## clean Cu(110) + 16.7 N/nm², recoil ejection of N from the surface, kick along the outward normal to the N atom, which has 4 N-Cu bonds to the surface and lies 0.05 Å below the highest atom, 0.72 nm² cell at 0 K, one trajectory after a recoil of 6.146 eV
r2SCAN molecular dynamics results
greatest force pulling the N back: 3.43 eV/Å
rise of the N at the greatest force: 1.24 Å
angle of its flight from the normal (as the N comes clear): 2 degrees
kinetic energy of its lateral motion (as the N comes clear): 0.00 eV
kinetic energy of the slab (as the N comes clear): 0.40 eV
largest displacement in the slab (as the N comes clear): 0.32 Å